Computed values

Y6Mg23Sb (Fm-3m) | DFT (r2SCAN) | bulk modulus: 45 GPa
FeCo3 (P2/m) | DFT (r2SCAN) | bulk modulus: 202 GPa
Mg2RuGa (P6_3/mmc, hexagonal) | DFT (r2SCAN) | bulk modulus: 92 GPa
Ti4NiPd (P4/mmm, tetragonal) | DFT (r2SCAN) | bulk modulus: 152 GPa